Relaxed structures from a DFT study of interstitial H near the interface of orthorhombic HfO2(100) on amorphous SiO2

They can include metastable forms and reference structures, such as a clean host or a free molecule. Learned potentials proposed many of the starting structures, and made any amorphous part.

A periodic cell (HHf50O174Si37, net moment 1 μB), relaxed in r2SCAN:
262
Lattice="11.2608 0 0 0.0512 11.2991 0 0 0 25.829" pbc="T T T"
O 9.581 7.987 0.046
O 11.139 10.252 0.045
O 6.72 0.949 0.164
O 2.841 6.022 0.164
O 4.884 7.714 0.237
O 7.16 8.908 0.232
O 9.267 1.871 0.268
O 0.288 6.774 0.335
O 4.833 4.125 0.408
O 2.449 10.911 0.374
Hf 9.063 4.082 0.901
Hf 2.39 1.869 0.955
Hf 1.048 4.96 0.954
Hf 3.441 9.25 1.139
Hf 11.18 8.591 1.188
Hf 4.573 5.85 1.283
Hf 5.863 2.785 1.364
Hf 6.921 10.632 1.417
Hf 10.46 0.669 1.457
Hf 8.14 7.339 1.488
O 4.212 1.587 1.77
O 10.88 3.601 1.777
O 6.502 6.191 1.831
O 8.849 10.754 1.794
O 1.794 8.388 1.894
O 5.209 10.039 2.254
O 7.656 3.302 2.412
O 2.019 3.405 2.424
O 0.983 1.103 2.463
O 8.948 5.491 2.465
O 9.859 7.934 2.595
O 3.188 5.559 2.66
O 4.098 7.858 2.666
O 11.03 10.206 2.683
O 6.455 0.979 2.758
O 0.683 6.076 2.937
O 7.416 8.919 2.882
O 5.275 4.009 2.999
O 2.981 10.636 3.015
O 9.775 1.637 3.14
Hf 4.551 0.486 3.568
Hf 0.258 2.866 3.616
Hf 7.074 5.162 3.608
Hf 2.361 7.266 3.633
Hf 9.277 9.704 3.735
Hf 5.618 8.529 3.936
Hf 7.911 1.846 4.034
Hf 3.433 4.054 4.01
Hf 10.195 6.297 4.002
Hf 1.252 10.853 4
O 3.475 1.95 4.438
O 10.286 4.215 4.512
O 5.756 6.495 4.479
O 1.238 8.753 4.51
O 8.1 11.092 4.551
O 0.5 1.305 5.024
O 5.061 10.305 4.958
O 7.264 3.588 5.06
O 2.728 5.804 5.116
O 9.508 8.107 5.066
O 1.673 3.542 5.213
O 8.452 5.8 5.223
O 3.912 8.059 5.249
O 6.155 1.304 5.319
O 10.688 10.352 5.265
O 6.915 8.781 5.647
O 4.636 4.24 5.727
O 0.16 6.515 5.703
O 2.471 11.055 5.718
O 9.113 2.031 5.773
Hf 2.293 1.807 6.269
Hf 9.063 4.075 6.291
Hf 4.549 6.324 6.263
Hf 0.068 8.594 6.264
Hf 6.827 10.855 6.251
Hf 10.313 0.642 6.61
Hf 5.841 2.878 6.647
Hf 1.345 5.12 6.645
Hf 8.077 7.406 6.583
Hf 3.635 9.637 6.595
O 6.392 6.201 7.104
O 1.907 8.524 7.132
O 4.109 1.736 7.176
O 10.895 3.954 7.164
O 8.632 10.783 7.164
O 0.832 1.13 7.582
O 9.857 7.928 7.636
O 5.388 10.204 7.614
O 7.609 3.426 7.717
O 3.135 5.64 7.681
O 8.74 5.666 7.827
O 4.26 7.942 7.845
O 10.99 10.173 7.809
O 1.982 3.375 7.913
O 6.5 1.152 7.95
O 0.754 6.241 8.338
O 7.489 8.53 8.324
O 9.736 1.73 8.43
O 5.234 3.939 8.423
O 3.066 10.769 8.37
Hf 4.719 0.642 8.927
Hf 0.183 2.874 8.933
Hf 6.917 5.198 8.895
Hf 2.495 7.4 8.863
Hf 9.187 9.703 8.863
Hf 1.218 10.781 9.132
Hf 10.16 6.4 9.171
Hf 7.891 1.918 9.333
Hf 3.41 4.026 9.329
Hf 5.673 8.668 9.274
O 1.2 8.723 9.648
O 5.665 6.571 9.678
O 10.265 4.324 9.815
O 8.224 11.208 9.945
O 3.508 1.947 9.967
O 0.625 1.216 10.09
O 2.709 5.814 10.241
O 9.549 8.14 10.221
O 5.136 10.43 10.221
O 10.659 10.341 10.34
O 7.261 3.701 10.395
O 8.368 5.952 10.382
O 3.859 8.168 10.52
O 6.145 1.45 10.596
O 1.583 3.529 10.601
O 4.619 4.283 11.045
O 11.249 6.538 11.009
O 6.955 8.906 10.956
O 9.096 2.193 11.149
O 2.244 10.805 11.105
Hf 4.436 6.379 11.425
Hf 0.121 8.635 11.421
Hf 2.162 1.548 11.486
Hf 9.001 4.257 11.476
Hf 6.705 10.92 11.637
Hf 9.942 0.403 11.661
Hf 1.222 5.252 11.833
Hf 8.199 7.531 11.829
Hf 5.884 3.035 12.084
O 6.353 6.322 12.146
O 1.809 8.202 12.289
Hf 3.333 9.468 12.283
O 10.806 3.973 12.497
O 0.279 1.467 12.596
O 8.434 11.019 12.568
O 3.002 5.781 12.813
O 3.466 0.991 12.927
O 9.867 8.148 12.869
O 10.965 10.283 12.917
O 8.757 5.778 12.97
O 5.167 10.339 13.047
O 6.084 1.25 13.1
O 1.894 3.264 13.229
O 7.451 3.772 13.204
O 4.597 7.708 13.152
Si 0.28 2.86 13.392
O 7.271 8.228 13.541
O 4.535 3.398 13.574
Si 6.078 7.188 13.56
Si 4.783 0.496 13.745
O 0.791 5.828 13.762
Si 10.315 9.248 14
Si 7.796 5.119 14.125
O 2.72 9.841 14.162
Si 2.273 6.096 14.303
Si 3.152 3.484 14.358
O 6.461 5.968 14.607
O 0.321 8.691 14.82
O 11.013 2.677 14.86
O 9.183 9.58 15.111
O 2.876 4.855 15.159
O 2.553 7.409 15.175
Si 1.897 8.895 15.161
O 4.748 0.657 15.375
O 2.821 2.313 15.439
O 8.684 4.941 15.461
O 0.382 0.268 15.955
Si 11.028 1.738 16.173
Si 4.066 1.802 16.33
O 9.498 7.316 16.413
O 4.994 3.142 16.505
O 9.469 1.533 16.558
Si 9.194 8.905 16.598
Si 9.389 5.732 16.696
O 1.822 9.492 16.688
O 10.781 4.973 17.04
Si 0.581 10.431 17.128
O 7.444 3.053 17.242
O 0.541 2.585 17.313
O 7.766 9.093 17.399
O 10.43 9.633 17.381
Si 5.994 3.565 17.701
O 3.646 1.361 17.843
Si 8.632 2.135 17.796
Si 11.022 3.764 18.105
O 6.063 5.135 18.12
O 8.604 5.54 18.083
O 0.907 11.257 18.487
O 7.978 0.917 18.622
O 9.657 3.054 18.663
Si 7.049 8.86 18.862
O 5.533 2.726 19.005
Si 7.31 5.767 18.983
O 5.428 8.995 19.132
Si 4.227 1.827 19.301
O 7.288 7.335 19.297
O 0.617 4.266 19.354
O 1.211 6.85 19.674
Si 8.384 0.061 19.926
O 7.752 9.903 19.879
Si 0.304 10.91 19.944
O 10.016 11.252 20.009
O 4.708 0.519 20.101
O 0.493 9.329 20.084
O 3.035 8.676 20.349
O 3.264 2.626 20.355
O 7.448 5.004 20.397
Si 1.094 5.391 20.374
Si 1.5 8.186 20.549
Si 4.642 8.717 20.544
O 2.56 5.057 20.936
O 0.963 0.446 21.115
O 5.031 4.365 21.109
O 7.919 0.871 21.22
O 5.13 7.364 21.295
Si 3.537 3.878 21.389
Si 6.526 4.57 21.648
Si 4.661 0.12 21.665
O 0.109 5.497 21.661
O 5.025 9.847 21.651
O 1.063 7.894 22.086
O 7.111 3.2 22.243
O 3.242 0.369 22.342
Si 7.188 1.61 22.415
Si 1.673 0.652 22.534
O 5.716 0.948 22.572
O 6.431 5.706 22.803
Si 0.403 6.595 22.824
Si 5.404 6.958 22.842
O 3.42 3.639 22.996
O 1.421 2.138 23.122
O 4.033 6.683 23.634
O 10.312 6.792 23.677
O 6.153 8.153 23.681
O 1.212 10.886 23.651
O 8.056 1.358 23.758
O 1.563 6.16 23.849
Si 2.546 2.836 24.11
Si 2.755 6.944 24.637
H 4.786 10.771 24.719
O 3.343 1.71 24.936
O 2.573 8.471 25.128
Si 5.848 8.632 25.166
Si 1.134 11.069 25.24
Si 7.875 1.839 25.268
Si 10.083 6.446 25.265
O 5.054 10.097 25.358
O 1.902 3.574 25.463
O 10.613 4.789 25.488
O 7.358 3.336 25.616
O 0.608 1.252 25.75
O 8.548 5.879 25.776

A periodic cell (HHf50O174Si37, net moment 1 μB), relaxed in r2SCAN:
262
Lattice="11.2608 0 0 0.0512 11.2991 0 0 0 25.829" pbc="T T T"
O 2.799 5.964 0.051
O 10.874 10.396 0.086
O 6.682 1.106 0.157
O 4.578 7.818 0.176
O 9.24 1.959 0.306
O 0.306 6.738 0.324
O 7.076 8.808 0.313
O 4.834 4.226 0.463
O 2.403 10.969 0.479
Hf 2.368 1.819 0.917
Hf 9.036 4.12 0.953
Hf 1.052 4.932 0.969
Hf 11.28 8.645 1.052
Hf 4.54 6.003 1.234
Hf 6.804 10.734 1.274
Hf 10.442 0.673 1.407
Hf 5.822 2.831 1.359
Hf 8.19 7.403 1.384
Hf 3.567 9.533 1.376
O 4.205 1.591 1.812
O 10.83 3.676 1.85
O 6.482 6.248 1.838
O 8.719 10.737 1.775
O 1.892 8.435 1.864
O 7.639 3.345 2.41
O 1.989 3.418 2.447
O 0.943 1.118 2.49
O 9.914 7.923 2.494
O 5.331 10.096 2.463
O 3.202 5.597 2.613
O 8.81 5.621 2.566
O 11.013 10.206 2.648
O 6.464 1.042 2.732
O 4.162 7.91 2.713
O 0.714 6.1 2.954
O 7.488 8.622 3.014
O 5.276 3.955 3.086
O 3.031 10.684 3.081
O 9.75 1.639 3.153
Hf 0.245 2.863 3.629
Hf 6.997 5.111 3.628
Hf 2.387 7.312 3.615
Hf 4.637 0.586 3.67
Hf 9.249 9.681 3.669
Hf 7.925 1.828 4.015
Hf 3.395 4.079 3.995
Hf 10.243 6.315 3.987
Hf 5.656 8.56 4.008
Hf 1.214 10.875 3.998
O 3.454 1.987 4.475
O 10.27 4.245 4.514
O 5.788 6.502 4.492
O 1.241 8.768 4.495
O 8.05 11.059 4.533
O 0.48 1.312 5.044
O 7.257 3.582 5.05
O 9.522 8.099 5.028
O 5.033 10.333 5.04
O 2.726 5.817 5.093
O 1.649 3.556 5.222
O 8.413 5.832 5.192
O 10.669 10.362 5.237
O 6.109 1.313 5.295
O 3.92 8.061 5.275
O 4.621 4.256 5.733
O 0.154 6.525 5.714
O 6.904 8.8 5.718
O 2.432 11.06 5.733
O 9.09 2.033 5.782
Hf 0.059 8.613 6.248
Hf 2.277 1.815 6.284
Hf 9.049 4.096 6.275
Hf 4.536 6.329 6.28
Hf 6.814 10.873 6.277
Hf 10.301 0.644 6.609
Hf 1.331 5.128 6.643
Hf 8.081 7.404 6.584
Hf 3.621 9.653 6.612
Hf 5.814 2.893 6.654
O 6.384 6.209 7.11
O 1.892 8.523 7.13
O 4.098 1.738 7.189
O 10.878 3.957 7.16
O 8.626 10.785 7.165
O 0.813 1.137 7.592
O 9.854 7.935 7.624
O 7.591 3.437 7.707
O 3.119 5.647 7.676
O 5.387 10.206 7.653
O 8.738 5.67 7.817
O 10.982 10.177 7.797
O 6.492 1.157 7.935
O 1.969 3.38 7.918
O 4.246 7.948 7.857
O 0.744 6.235 8.345
O 7.489 8.516 8.348
O 9.724 1.734 8.43
O 5.218 3.945 8.422
O 3.056 10.778 8.38
Hf 4.716 0.641 8.942
Hf 0.17 2.876 8.933
Hf 6.909 5.205 8.895
Hf 2.481 7.402 8.866
Hf 9.176 9.701 8.862
Hf 1.203 10.785 9.13
Hf 10.154 6.404 9.171
Hf 7.884 1.922 9.326
Hf 3.395 4.025 9.338
Hf 5.665 8.67 9.283
O 1.185 8.725 9.645
O 5.651 6.57 9.678
O 10.258 4.329 9.818
O 8.21 11.208 9.94
O 3.5 1.949 9.977
O 0.615 1.219 10.09
O 2.697 5.813 10.241
O 9.546 8.139 10.222
O 5.111 10.43 10.245
O 10.648 10.341 10.334
O 7.253 3.7 10.386
O 8.358 5.954 10.376
O 3.848 8.167 10.522
O 6.135 1.448 10.585
O 1.575 3.526 10.611
O 4.612 4.285 11.041
O 11.241 6.538 11.013
O 6.946 8.91 10.965
O 9.085 2.191 11.142
O 2.224 10.802 11.103
Hf 4.424 6.379 11.426
Hf 0.117 8.637 11.423
Hf 2.151 1.54 11.493
Hf 8.989 4.255 11.472
Hf 6.696 10.919 11.641
Hf 9.931 0.402 11.655
Hf 1.205 5.245 11.837
Hf 8.193 7.532 11.831
Hf 5.87 3.029 12.075
O 6.345 6.327 12.14
O 1.807 8.203 12.285
Hf 3.331 9.475 12.28
O 10.79 3.963 12.508
O 0.269 1.459 12.583
O 8.427 11.02 12.568
O 2.991 5.766 12.81
O 3.454 0.963 12.931
O 9.86 8.151 12.871
O 10.961 10.283 12.912
O 8.744 5.775 12.96
O 6.069 1.246 13.093
O 5.171 10.327 13.057
O 7.435 3.768 13.187
O 4.587 7.704 13.151
O 1.874 3.242 13.251
Si 0.258 2.841 13.398
O 7.266 8.223 13.547
O 4.517 3.384 13.561
Si 6.069 7.187 13.558
Si 4.777 0.483 13.751
O 0.783 5.816 13.767
Si 10.316 9.25 14.001
Si 7.778 5.112 14.11
O 2.722 9.832 14.163
Si 2.269 6.079 14.302
Si 3.145 3.467 14.365
O 6.446 5.959 14.598
O 10.962 2.604 14.848
O 0.325 8.684 14.809
O 9.195 9.602 15.117
O 2.872 4.841 15.161
O 2.557 7.393 15.165
Si 1.901 8.877 15.155
O 4.755 0.642 15.381
O 8.673 4.918 15.435
O 2.842 2.304 15.455
O 0.384 0.215 15.98
Si 11.025 1.684 16.175
Si 4.093 1.796 16.342
O 9.492 7.31 16.342
O 5.049 3.118 16.493
O 9.485 1.483 16.623
Si 9.404 5.727 16.642
Si 9.195 8.892 16.59
O 1.832 9.447 16.69
O 10.802 4.965 16.953
Si 0.591 10.373 17.149
O 0.576 2.562 17.263
O 7.498 3.062 17.271
O 7.77 9.084 17.395
O 10.442 9.573 17.399
Si 6.034 3.562 17.696
O 3.676 1.381 17.86
Si 8.68 2.152 17.85
Si 11.091 3.776 18.03
O 8.646 5.567 18.044
O 6.093 5.144 18.072
O 0.946 11.158 18.52
O 8.003 0.978 18.716
O 9.74 3.093 18.656
Si 7.343 5.771 18.933
Si 7.064 8.863 18.869
O 5.565 2.749 19.013
O 0.785 4.319 19.186
O 5.454 9.026 19.183
Si 4.258 1.851 19.32
O 7.289 7.33 19.282
O 1.294 6.913 19.673
O 7.796 9.893 19.874
Si 8.416 0.054 19.97
Si 0.342 10.919 19.998
O 10.047 11.232 20.005
O 4.698 0.539 20.131
O 7.505 4.972 20.319
Si 1.172 5.408 20.276
O 0.546 9.364 20.329
O 3.325 2.687 20.368
O 3.087 8.71 20.456
Si 1.569 8.185 20.647
Si 4.699 8.775 20.619
O 2.597 5.085 20.949
O 0.971 0.586 21.08
O 5.096 4.438 21.182
O 7.956 0.797 21.303
Si 3.599 3.92 21.42
O 5.189 7.419 21.359
O 0.064 5.445 21.472
Si 6.633 4.603 21.621
Si 4.651 0.183 21.716
O 5.076 9.919 21.709
O 7.22 3.227 22.198
O 1.169 7.724 22.169
O 3.21 0.407 22.352
Si 7.211 1.64 22.421
Si 1.644 0.74 22.531
O 5.702 1.083 22.553
O 6.677 5.795 22.73
Si 0.426 6.371 22.748
Si 5.521 6.924 22.863
O 3.476 3.624 23.013
O 1.415 2.228 23.117
O 4.222 6.269 23.579
O 10.389 6.656 23.647
O 1.104 10.994 23.604
O 1.586 5.681 23.653
O 8.06 1.412 23.783
O 6.012 8.173 23.796
Si 2.552 2.857 24.119
H 1.421 8.734 24.285
Si 2.805 6.536 24.352
O 3.357 1.746 24.951
Si 10.13 6.406 25.249
O 1.452 9.112 25.174
Si 1.085 10.873 25.231
Si 7.872 1.953 25.265
Si 5.692 8.736 25.265
O 1.876 3.552 25.491
O 10.605 4.75 25.51
O 7.365 3.451 25.605
O 5.111 10.197 25.67
O 0.617 1.178 25.751
O 8.578 5.891 25.797
O 9.622 7.982 25.769

A periodic cell (HHf50O174Si37, charge +1), relaxed in r2SCAN:
262
Lattice="11.2608 0 0 0.0512 11.2991 0 0 0 25.829" pbc="T T T"
O 10.898 10.344 0.07
O 6.713 1.08 0.156
O 4.577 7.78 0.169
O 9.278 1.939 0.302
O 0.369 6.716 0.315
O 7.082 8.786 0.302
O 4.924 4.216 0.375
O 2.411 10.91 0.476
Hf 9.06 4.114 0.945
Hf 2.349 1.736 1.006
Hf 1.093 4.953 1.084
Hf 11.295 8.61 1.058
Hf 4.55 5.963 1.197
Hf 5.841 2.813 1.333
Hf 6.808 10.706 1.284
Hf 10.443 0.622 1.393
Hf 8.194 7.382 1.378
Hf 3.586 9.487 1.381
O 4.217 1.587 1.815
O 6.477 6.24 1.821
O 1.911 8.393 1.841
O 8.727 10.713 1.762
O 10.857 3.708 1.869
O 7.62 3.329 2.397
O 3.037 5.558 2.419
O 0.923 1.077 2.485
O 1.984 3.336 2.495
O 9.916 7.901 2.497
O 5.329 10.061 2.473
O 8.8 5.603 2.563
O 11.016 10.174 2.644
O 6.461 1.017 2.73
O 4.169 7.84 2.716
O 5.226 4.034 3.002
O 0.678 6.088 2.961
O 7.489 8.609 3.006
O 9.745 1.629 3.127
O 3.029 10.674 3.066
Hf 6.993 5.1 3.616
Hf 2.377 7.294 3.609
Hf 4.642 0.562 3.684
Hf 0.213 2.837 3.654
Hf 9.25 9.658 3.672
Hf 7.924 1.807 4.013
Hf 3.379 4.058 3.958
Hf 10.213 6.305 4.003
Hf 5.658 8.535 4.015
Hf 1.215 10.843 4.009
O 3.473 1.986 4.473
O 10.258 4.231 4.519
O 5.793 6.485 4.487
O 1.243 8.747 4.481
O 8.054 11.041 4.528
O 0.478 1.285 5.042
O 7.241 3.563 5.027
O 2.747 5.783 5.016
O 9.513 8.082 5.032
O 5.03 10.312 5.043
O 1.64 3.536 5.222
O 8.404 5.813 5.194
O 10.672 10.338 5.237
O 6.11 1.291 5.295
O 3.912 8.04 5.272
O 4.618 4.233 5.705
O 0.167 6.515 5.701
O 6.901 8.784 5.713
O 2.442 11.048 5.723
O 9.092 2.017 5.768
Hf 2.276 1.802 6.287
Hf 9.034 4.077 6.282
Hf 4.537 6.303 6.269
Hf 0.055 8.595 6.258
Hf 6.812 10.856 6.284
Hf 10.296 0.627 6.617
Hf 1.319 5.107 6.636
Hf 8.07 7.389 6.595
Hf 3.623 9.633 6.618
Hf 5.798 2.877 6.653
O 6.375 6.193 7.106
O 1.889 8.514 7.121
O 4.092 1.724 7.191
O 10.869 3.95 7.157
O 8.624 10.771 7.163
O 0.812 1.124 7.591
O 3.101 5.64 7.638
O 9.851 7.918 7.621
O 7.578 3.421 7.697
O 5.386 10.19 7.659
O 8.727 5.654 7.817
O 10.978 10.164 7.798
O 6.482 1.143 7.941
O 1.961 3.367 7.918
O 4.244 7.932 7.856
O 0.737 6.222 8.335
O 7.484 8.502 8.346
O 9.716 1.725 8.422
O 5.204 3.939 8.413
O 3.053 10.765 8.376
Hf 0.162 2.865 8.939
Hf 6.901 5.189 8.899
Hf 2.477 7.386 8.859
Hf 9.169 9.69 8.869
Hf 4.711 0.623 8.952
Hf 1.201 10.776 9.135
Hf 10.15 6.388 9.172
Hf 7.877 1.906 9.334
Hf 3.389 4 9.345
Hf 5.659 8.657 9.291
O 1.189 8.717 9.638
O 5.651 6.557 9.678
O 10.248 4.318 9.812
O 8.207 11.198 9.938
O 3.493 1.934 9.978
O 0.602 1.209 10.096
O 2.7 5.797 10.228
O 9.542 8.126 10.217
O 10.644 10.33 10.33
O 5.101 10.416 10.258
O 7.243 3.687 10.385
O 8.352 5.942 10.378
O 3.844 8.15 10.519
O 6.132 1.432 10.606
O 1.57 3.515 10.611
O 4.605 4.267 11.048
O 11.243 6.53 11.003
O 6.945 8.905 10.965
O 9.085 2.186 11.137
O 2.227 10.798 11.105
Hf 4.422 6.366 11.426
Hf 0.116 8.626 11.414
Hf 2.145 1.53 11.503
Hf 8.98 4.248 11.474
Hf 9.934 0.399 11.651
Hf 6.685 10.909 11.665
Hf 1.207 5.244 11.838
Hf 8.19 7.524 11.831
Hf 5.861 3.018 12.097
O 6.34 6.323 12.142
O 1.802 8.195 12.286
Hf 3.329 9.46 12.282
O 10.791 3.97 12.491
O 0.264 1.463 12.595
O 8.426 11.023 12.565
O 2.987 5.772 12.812
O 3.445 0.981 12.949
O 9.859 8.148 12.863
O 10.969 10.279 12.896
O 8.741 5.77 12.967
O 6.056 1.242 13.127
O 4.582 7.705 13.147
O 5.153 10.331 13.078
O 7.431 3.765 13.193
O 1.872 3.254 13.255
Si 0.256 2.855 13.391
O 7.261 8.224 13.543
O 4.516 3.393 13.584
Si 6.064 7.188 13.558
Si 4.756 0.485 13.781
O 0.778 5.824 13.763
Si 10.314 9.255 13.983
Si 7.771 5.112 14.116
O 2.707 9.839 14.158
Si 2.26 6.095 14.303
Si 3.136 3.482 14.375
O 6.439 5.962 14.6
O 10.949 2.66 14.843
O 0.309 8.694 14.816
O 9.185 9.622 15.083
O 2.866 4.86 15.166
O 2.539 7.409 15.174
Si 1.885 8.895 15.158
O 4.711 0.644 15.417
O 2.825 2.331 15.48
O 8.654 4.921 15.454
O 0.342 0.266 15.957
Si 11.011 1.745 16.17
Si 4.06 1.808 16.376
O 9.443 7.335 16.355
O 5.05 3.103 16.526
O 9.47 1.583 16.63
Si 9.174 8.928 16.557
Si 9.372 5.751 16.654
O 1.803 9.498 16.684
O 10.788 5.024 16.975
Si 0.551 10.421 17.121
O 0.579 2.617 17.254
O 7.745 9.159 17.338
O 7.467 3.085 17.406
O 10.409 9.614 17.381
Si 5.988 3.597 17.74
O 3.62 1.446 17.919
Si 8.702 2.203 17.902
Si 11.107 3.83 18.031
O 6.039 5.192 18.052
O 8.612 5.564 18.056
O 0.87 11.239 18.485
O 9.775 3.144 18.697
O 8.096 0.985 18.756
Si 7.088 8.922 18.817
Si 7.291 5.817 18.906
O 5.451 2.871 19.092
O 5.487 9.14 19.143
O 0.835 4.388 19.166
O 7.27 7.38 19.207
Si 4.202 1.895 19.384
O 1.47 6.972 19.681
O 7.885 9.88 19.844
Si 8.466 0.049 20.008
Si 0.378 10.951 19.99
O 4.677 0.579 20.159
O 10.094 11.263 20.185
O 7.376 5.04 20.318
Si 1.178 5.489 20.255
O 0.624 9.39 20.254
O 3.177 8.811 20.548
O 3.29 2.667 20.552
Si 4.798 8.867 20.599
Si 1.662 8.257 20.662
O 1.118 0.579 21.037
O 2.547 5.089 21.042
O 7.888 0.768 21.31
O 5.331 7.487 21.27
O 5.06 4.362 21.427
O 11.269 5.614 21.378
Si 3.541 3.949 21.513
Si 4.723 0.211 21.742
Si 6.641 4.621 21.675
O 5.258 9.979 21.694
O 7.322 3.267 22.193
O 1.188 7.819 22.178
O 3.288 0.293 22.428
Si 7.239 1.677 22.429
Si 1.735 0.686 22.511
O 5.689 1.218 22.564
Si 0.37 6.49 22.696
O 6.654 5.823 22.774
Si 5.548 7.008 22.793
O 1.591 2.231 23.028
O 3.31 3.999 23.33
O 4.104 6.481 23.33
O 1.479 5.714 23.567
O 10.364 6.699 23.643
O 1.1 11.012 23.583
O 8.087 1.405 23.777
O 6.001 8.203 23.786
Si 2.986 5.61 24.049
H 1.356 8.713 24.216
Si 2.485 2.782 24.262
O 3.396 1.722 24.99
O 1.49 9.068 25.103
Si 1.106 10.816 25.211
Si 7.907 1.928 25.268
Si 10.163 6.382 25.253
Si 5.685 8.715 25.276
O 10.626 4.745 25.515
O 7.403 3.426 25.59
O 1.795 3.462 25.582
O 2.929 5.753 25.629
O 0.642 1.123 25.733
O 5.108 10.174 25.69
O 8.591 5.874 25.791
O 9.653 7.949 25.786
